Computed values

Fd-3m C(100) on P-6m2 WC(10-10)
functional: r2SCAN+rVV10
remark: this method missed its lab check
static permittivity of the film's bulk crystal along the normal: 5.79
electronic permittivity of the film's bulk crystal along the normal: 5.79